Computed values

An O atom (neighbours Ga at 1.83 Å (which has 4 O), Ga at 1.95 Å (5 O), In at 2.07 Å (4 O); 2.74 Å from the defect) at an O vacancy (charge +2; the missing O was bonded to 1 In and 2 Ga; nearest metals Ga at 2.2 Å, Ga at 2.4 Å, Ga at 2.8 Å, Ga at 2.8 Å and In at 2.9 Å) in amorphous In-Ga oxide (In:Ga = 1:5) (1 eV broadening, energy scale calibrated to ZnO's measured peak) was studied in r²SCAN with a full core hole (remark: such values missed their lab check; a learned potential made the glass), where its O K-edge XAS peak position (5th of 5 peaks) equals 546.4 eV.